DFT results

DFT-r2SCAN gives a neutral B-on-As antisite (BAs) (site 7 of 8) in Ga$_6$AlBAs$_8$ [Pm, #6] (simulation box of 32 atoms) a calculated widest gap near the Fermi level of 0.458 eV and a calculated gap between filled and empty levels of 0.000 eV.

DFT-PBEsol gives CsCaI3 [Cmcm] a calculated widest gap near the Fermi level of 3.358 eV and a calculated gap between filled and empty levels of 3.358 eV.